First-principles data

α-cristobalite SiO2(101) with 4.9 single silanols per nm², band of the O-H stretch of weakly hydrogen-bonded OH bonded to Si (the lower in wavenumber of 2 such; one mode per cell) at the reacting site before the step O-H* + BCl3 → O-BCl2* + HCl, 1.6 nm² cell; DFT-PBEsol (remark: not checked against measurements; rough, from few k-points); per-cell infrared absorption intensity summed over x and y in the surface plane: 540 km/mol